1. ThSi2-type YSi2 (I41/amd, tetragonal): r2SCAN+SOC ΔH_f -0.58 eV/atom
2. CaCoAuGe2 (I-4m2): r2SCAN meta-GGA volume 18.5 Å³ per atom
3. SnZnS2, sheet: rVV10 ΔH_f -0.51 eV/atom
4. Ga4AsPSb2 (C2/m), 1 + 1 superlattice: MACE-MPA-0 (machine-learned potential) bulk modulus B 54 GPa
5. Nb2NiRu (Pmmm, orthorhombic), superlattice with a 3 + 3 repeat: DFT (PBEsol) volume 14.6 Å³ per atom
6. AgCuCdSnSe4 (I-4, tetragonal): MACE-MPA-0 (machine-learned potential) G_H 13.61 GPa, E_Hill 37.05 GPa, c11 52.68 GPa, c12 37.34 GPa, c13 40.50 GPa, c33 60.54 GPa
7. Nb5V5Cr2 (Pmmm, orthorhombic), superlattice with a 1 + 1 repeat: MACE-MPA-0 (machine-learned potential) G_H 41.44 GPa, E_Hill 115.8 GPa, Voigt-Reuss-Hill Poisson ratio ν_VRH 0.397, polycrystalline longitudinal sound velocity 5.693 km/s, shear sound speed (polycrystalline) 2.354 km/s, Debye temperature from elastic constants 319.9 K
8. TiTaCu (P4/nmm, tetragonal): DFT (PBEsol) ΔH_f -0.08 eV/atom